Calculated properties

Within GGA-PBEsol, chromium replacing manganese in Yb2MnSe4 [I41/amd, tetragonal] (1 out of 4) (remark: doubtful) is found to have a N(E) within ~0.4 eV of EF of 2.596 states/eV per atom, a spin polarization ratio near the Fermi energy of 62.88 % and a total spin magnetic moment of the cell of 11 μB.

A15 triniobium tin was studied in HSEsol, where its N(E) within ~0.4 eV of EF equals 0.941 states/eV per atom.

Rhodium replacing aluminum in L12 Pt3Al (1 out of 8) was studied in r2SCAN-L, where its N(E) within ~0.4 eV of EF equals 0.810 states/eV per atom.

FeRh4ZnSnPb [I-4m2] was studied in HSE06, where its N(E) within ~0.4 eV of EF equals 0.292 states/eV per atom, its spin polarization ratio near the Fermi energy equals -30.57 % and its maximum site-projected spin moment equals 3.651 μB.